First-principles data

Ce in place of Hf at the 180° domain wall on (010) in polar orthorhombic (Pca21) Hf0.5Zr0.5O2, with the tetragonal pattern kept and the polar layers in register, cations ordered in planes that alternate along c, charge 0, defect at (0, 0, 0) of the non-polar parent's cell, one defect per 53 Å² of wall, wall moving with oxygen staying in its cation tetrahedron
functional: r²SCAN+rVV10
remark: not checked against measurements; the wall slides freely from some places
overall energy barrier for the domain wall to pass the defect, easier direction: 0.389 eV
overall DW propagation barrier across the defect site (harder direction): 0.416 eV